AuRhNb (I4mm) by PET-OMat-S (machine-learned potential) -> E_form -0.31 eV atom⁻¹
CdCaTe2 (P4/mmm) by hybrid DFT (HSE06) -> E_form -1.07 eV atom⁻¹
Hf4ZnSnC2 (P-6m2) by DFT (r2SCAN) -> E_form -0.76 eV atom⁻¹
AlIn2P2N (P3m1) by DFT-LDA (remark: doubtful: it includes the strain energy of another functional's geometry) -> E_form -0.19 eV atom⁻¹
BeSiB (F-43m) by r2SCAN+SOC -> E_form 0.41 eV atom⁻¹
Pt2Co3Fe (P2/m) by hybrid DFT (HSE06) (remark: doubtful) -> E_form -0.44 eV atom⁻¹
SnZr2N (R3m) by DFT (PBEsol) -> E_form -1.27 eV atom⁻¹
Rb2S (rubidium sulfide) (P4_2/mnm) by DFT (r2SCAN) -> E_form -1.11 eV atom⁻¹; vs expt.: Rb2S (Fm-3m): formation enthalpy -361 kJ/mol (298 K)
Cu3NbS3Se (R3m) by PET-MAD-S 1.6 (machine-learned potential) -> E_form -0.71 eV atom⁻¹
PbCdBr6 (R-3) by r2SCAN+rVV10 -> E_form -0.89 eV atom⁻¹
Lu2Si2O7 (lutetium pyrosilicate) (C2/m) by MACE-MPA-0 (machine-learned potential) -> E_form -3.46 eV atom⁻¹
RuBe2H6 (Fm-3m) by DFT (r2SCAN) -> E_form 0.14 eV atom⁻¹
ordered Ba0.5Sr0.5 (P-3m1) by DFT (PBEsol) -> E_form 0.01 eV atom⁻¹
ordered Sr0.25Ca0.75Te (Cmmm) by r2SCAN+D3(BJ)-ATM -> E_form -1.97 eV atom⁻¹
InRu3Y4 (P4/mmm) by DFT (PBEsol) -> E_form -0.30 eV atom⁻¹
ordered Ba0.5Sr0.5SO4 (R-3) by hybrid DFT (HSE06) -> E_form -2.31 eV atom⁻¹
Ag2BaAs2 (I4/mmm) by WC -> E_form -0.56 eV atom⁻¹
CaNiAlSi2 (I-4m2) by DFT (r2SCAN) -> E_form -0.53 eV atom⁻¹
GaLuY3B3 (Cm) by SG4 -> E_form -0.32 eV atom⁻¹
HfAuMg2 (F-43m) by SevenNet-l3i5 (machine-learned potential) -> E_form -0.18 eV atom⁻¹
ScCo2Si2 (I4/mmm) by DFT (r2SCAN) -> E_form -0.74 eV atom⁻¹
SrBaCsO6I (R3) by MACE-MPA-0 (machine-learned potential) -> E_form -1.80 eV atom⁻¹
MoSnTe4 (P-6m2) by hybrid DFT (HSE06) (remark: doubtful: it includes the strain energy of another functional's geometry) -> E_form -0.05 eV atom⁻¹
SnBa2S4 (Ama2) by r2SCAN+D3(BJ) -> E_form -1.77 eV atom⁻¹